Calculated properties

formula, case, functional, remark, "integrated IR absorption intensity per cell, polarised along the surface normal [km/mol]"
"hydroxylated α-cristobalite SiO2(101) (single silanols, 4.9 OH/nm²)", "band of the Si-O stretch of O bonded to Hf and Si (mixed with the symmetric Hf-O stretch of O bonded to Hf and Si; the higher in wavenumber of 2 such; one mode per cell) at the reacting site after the step Hf-O-H* + SiH3(NiPr2) → Hf-O-SiH3* + HNiPr2 (earlier: HfCl4 binds at O-H and loses Cl as HCl, then H2O replaces the grafted group's Cl with OH, releasing HCl (three times)), supercell cross-section 1.6 nm²", r2SCAN+rVV10, not checked against measurements; the product may have lower forms, 4.7
otherwise hydrogen-terminated Si(110) surface, "band of the rock of GeH3 bonded to Si (mixed with the motion of the slab's own bonds; 2 modes per cell) at the reacting site after the step GeH4(g) → GeH3* + H* (at two bonded surface atoms (bare Si and bare Si)), supercell cross-section 1.3 nm²", rev-vdW-DF2, not checked against measurements; the product may have lower forms, 1.2